Computed values

Q: What does r2SCAN give for tetragonal V₇Co(100) surface [I4/mmm, No. 139] (thickness t = 10.3 Å)?
A: The density of states within about 0.2 eV of the Fermi level is 1.007 states/eV per atom.

Q: What does r2SCAN give for Fe2PdAl2B2 [Cmmm]?
A: The computed band gap is 0.00 eV.

Q: What does HSEsol give for the (11-20) surface of CaZrO3 [R3c] (11.3 Å film)?
A: The ionization potential is 6.95 eV.

Q: What does PBEsol give for the (100) surface of CsRbBi2S4 [C2] (11.8 Å film)?
A: The surface energy is 0.21 J/m2.

Q: What does SOGGA11 give for a neutral V vacancy (site 1 of 5) in V12CuGe3 [Pmmm] (32-atom cell, from the pure elements) (remark: doubtful: it includes the strain energy of another functional's geometry)?
A: The formation energy is 1.04 eV.

Task: estimate the HSE06 result for tetragonal EuFe₂Si₂(101) surface [I4/mmm, No. 139] (thickness t = 10.9 Å) (remark: doubtful: it includes the strain energy of another functional's geometry).
Answer: surface energy 1.18 J/m2

Task: estimate the PBEsol result for Fe on the Co site (Fe(Co)) (site 2 of 3) in rhombohedral Ti₂Co₃Sn₂ [R3m, No. 160] (on 1 of 12 sublattice sites).
Answer: substitution energy 0.25 eV

Task: estimate the optB88-vdW result for Hf on the Ti site (Hf(Ti)) in hexagonal TiPdGe [P6̄2m, No. 189] (x_Hf = 16.7%).
Answer: density of states within about 0.4 eV of the Fermi level 0.608 states/eV per atom

Task: estimate the HSE06 result for a neutral Br monovacancy (V(Br)) in a sheet of PtSe₂Br₂ (simulation box of 20 atoms).
Answer: computed widest gap near the Fermi level 0.774 eV, computed gap between filled and empty levels 0.774 eV, net spin moment of the cell 1 μB and largest spin moment on one atom 0.377 μB

Task: estimate the r2SCAN+SOC result for tetragonal Ca₂ScPd₃(110) surface [P4/mmm, No. 123] (thickness t = 9.5 Å).
Answer: surface energy 0.86 J/m2

Q: What does r2SCAN+SOC give for tetragonal La₅CS₄(110) surface [I4/m, No. 87] (thickness t = 12.9 Å) (remark: doubtful: it includes the strain energy of another functional's geometry)?
A: The surface energy is 0.84 J/m2.

Task: estimate the SOGGA result for tetragonal Fe₉Se₄S₄ [I4/mmm, No. 139] (remark: doubtful: it includes the strain energy of another functional's geometry).
Answer: energy of mixing from Fe9Se8 and Fe9S8 in the Fm-3m structure 6.979 meV/atom

Task: estimate the r2SCAN result for CaPt2GaSi [P4/nmm].
Answer: lattice constant a 4.162 Å, lattice constant c 10.36 Å, density 9.771 g/cm³, mean distance to the nearest neighbour 2.578 Å and shortest distance between two atoms 2.360 Å

Q: What does r2SCAN give for a neutral Rh monovacancy (V(Rh)) (next to 2 Mo and 10 Rh) in cubic MoRh₇ [Fm3̄m, No. 225] (simulation box of 32 atoms)?
A: The mean outward shift of the defect site's first shell of neighbours is -0.043 Å and the largest shift of a host atom is 0.113 Å.

Task: estimate the HSEsol result for Ca on the vanadium site (Ca(V)) in A15 V₃Pd (on 1 of 24 sublattice sites).
Answer: density of states within about 0.4 eV of the Fermi level 0.770 states/eV per atom

Q: What does SOGGA give for W on the Ti site (W(Ti)) in tetragonal MgTiPt₆ [P4/mmm, No. 123] (on 1 of 4 sublattice sites)?
A: The substitution energy is 2.22 eV.